First-principles data

Within SevenNet-l3i5 (machine-learned potential), HfV2MoN4 [P2/m] (-2.4% biaxial strain in the (001) plane) is found to have a volume of 9.6 Å³/atom.
Within LDA, rhombohedral CdO2Sr [R-3m] (remark: without LO-TO splitting) is found to have a highest Γ-point phonon frequency of 443 cm-1.
rhombohedral CZr3 [R-3c] was studied in PBE, where its volume equals 19.0 Å³/atom.
Within SevenNet-l3i5 (machine-learned potential), rhombohedral O3SiZn [R32] is found to have a bulk modulus K of 202 GPa. In the lab, O3SiZn (ilmenite) shows a bulk modulus of 216 GPa (K' assumed 4, static compression XRD).
Pb2MoO5 [C2/m] was studied in r2SCAN, where its εs equals 20.1.
trigonal CMoTi [P3m1] (+2.4% equibiaxial strain in (10-10)) was studied in rev-vdW-DF2 (remark: doubtful: the cells may differ in a second way, such as a distortion that only some of them made, so their differences needn't come from the stated change), where its average DOS within approximately ±0.2 eV of the Fermi level equals 0.480 states/eV per atom, its avg. Fermi velocity vF equals 2.701 10⁵ m/s, its E_strain equals 10.25 meV per atom and its average of the two in-plane principal stresses (tension taken as positive) equals 7.681 GPa.
Within MS2, trigonal Ga2NP [P3m1] (lattice fixed to that of Al2NP) is found to have an average DOS within approximately ±0.2 eV of the Fermi level of 0.062 states/eV per atom.
hexagonal Co3GeNb3Si2 [P-6] was studied in AM05, where its ΔHf equals -0.64 eV per atom.
Within PBEsol, trigonal Mo2N4WZr [P-3m1] is found to have an average DOS within approximately ±0.2 eV of the Fermi level of 0.385 states/eV per atom.
orthorhombic MnVZn [Ama2] was studied in r2SCAN, where its volume equals 12.7 Å³/atom.
WMoSe4 [P-6m2] (+1.5% biaxial strain in the (0001) plane) was studied in PBE+D3(BJ), where its cell parameter a equals 3.329 Å, its lattice constant c equals 12.68 Å, its calculated density equals 8.127 g/cm3, its average nearest-neighbor distance equals 2.542 Å, its shortest Se–X distance (X in the first shell) equals 2.538 Å and its longest Se–neighbour distance in the first coordination sphere equals 2.545 Å.
Within PBE, WP [P-6m2] is found to have an average DOS within approximately ±0.2 eV of the Fermi level of 0.400 states/eV per atom, an avg. Fermi velocity vF of 6.565 10⁵ m/s, a Voigt–Reuss–Hill shear modulus of 142.3 GPa, a VRH-averaged elastic modulus E of 356.7 GPa, a C11 of 369.4 GPa and a C12 of 134.6 GPa.